Simulation summary

orthorhombic CsCaAlTe3(110) (Cmcm) by r2SCAN+rVV10 → E_surf 0.36 J/m2